{"formula": "trigonal Ge3Te2Se", "sg": "P-3m1, trigonal", "xc": "r2SCAN meta-GGA", "formation energy [eV per atom]": -0.04}
{"formula": "monoclinic Sc16Co24NiIr7", "sg": "C2/m, monoclinic", "xc": "r2SCAN meta-GGA", "formation energy [eV per atom]": -0.47}
{"formula": "tetragonal Ti4MoC5", "sg": "I4/m, tetragonal", "xc": "r2SCAN meta-GGA", "formation energy [eV per atom]": -0.82}
{"formula": "tetragonal VPt2Be", "sg": "P4/mmm, tetragonal", "xc": "r2SCAN meta-GGA", "formation energy [eV per atom]": -0.74}
{"formula": "orthorhombic K3InAs2", "sg": "Ibam, orthorhombic", "xc": "r2SCAN+rVV10", "formation energy [eV per atom]": -0.60}
{"formula": "orthorhombic RbTlSe3", "sg": "Cmc21, orthorhombic", "xc": "r2SCANh", "formation energy [eV per atom]": -0.63}
{"formula": "tetragonal CuCd2GaS4", "sg": "I-42m, tetragonal", "xc": "r2SCAN meta-GGA", "formation energy [eV per atom]": -0.74}
{"formula": "orthorhombic KNaGeO3", "sg": "Pna21, orthorhombic", "xc": "r2SCAN meta-GGA", "formation energy [eV per atom]": -1.94}
{"formula": "cubic Rb3Pt4Tl4", "sg": "I-43m, cubic", "xc": "DFT (PBEsol)", "formation energy [eV per atom]": -0.14}
{"formula": "Nd3Cu2Ga3", "sg": "Cmcm", "xc": "r2SCAN meta-GGA", "formation energy [eV per atom]": -0.55}
{"formula": "triclinic In24CrSi11S36", "sg": "P1, triclinic", "xc": "r2SCAN+rVV10", "formation energy [eV per atom]": -0.57}
{"formula": "hexagonal HfWN2", "sg": "P-6m2, hexagonal", "xc": "r2SCAN meta-GGA", "formation energy [eV per atom]": -1.01}
{"formula": "AgCuAl2Te4", "sg": "I-4", "xc": "HSE06+D3", "formation energy [eV per atom]": -0.39}
{"formula": "tetragonal Y2CuSb4", "sg": "P-4m2, tetragonal", "xc": "r2SCAN meta-GGA", "formation energy [eV per atom]": -0.79}
{"formula": "tetragonal AgCuCdSiTe4", "sg": "I-4, tetragonal", "xc": "HSE06 hybrid DFT", "formation energy [eV per atom]": -0.30}
{"formula": "tetragonal Ir4Si5", "sg": "P-4c2, tetragonal", "xc": "r2SCAN+rVV10", "formation energy [eV per atom]": -0.67}